## LiSc3Ru2 (space group P-3m1)
r2SCAN meta-GGA results
total magnetic moment per atom: 0.00 μB per atom

## Zn₂Al₂S₅ (space group C2), temperature: 300, bands: hse06, carriers: electrons, doping: 19
r2SCAN's bands fitted to HSE06's (without spin-orbit coupling) results
input band gap at the HSE06 level: 4.10 eV

## MoPd₇(112) slab (space group I4/mmm)
r2SCAN meta-GGA results
surface energy: 1.86 J m-2

## Tl₂MgSnTe₄ (space group I4̄2m)
r2SCAN+rVV10 results
theoretical Kane energy E_P of the lowest direct interband transition: 0.00 eV